With DFT-r2SCAN, we obtain for Ta2VGe6 [C222] a λe-ph of 0.715 and an electronic mean free path ℓ at 300 K of 3.720 nm.
Calculations on HgMn3S2Te2 [#8] with TASK yield a net spin moment of 0.00 Bohr magnetons per atom.
With MACE-MPA-0 (machine-learned potential), we obtain for β-tungsten (remark: without LO-TO splitting) a highest-frequency Γ mode without LO–TO splitting of 186 cm⁻¹.
With r²SCANh, we obtain for InGaAlN3 [P3m1] (at 5 GPa) a calculated bandgap of 1.96 eV.
Calculations on CaSnS2 [#123] (-3% biaxial strain in the (001) plane) with B3LYP yield an atomic volume of 23.9 Å³ per atom.
Calculations on SrAcAlO4 [#107] with HLE16 yield an electron band mass of 0.83 m_e.
Calculations on NaLiScMnSe4 [#10] with DFT-PBEsol yield a calculated bandgap of 0.00 eV.
Calculations on Ga5Sb3Te3 [Pmm2] with DFT-PBEsol yield an atomic volume of 29.8 Å³ per atom.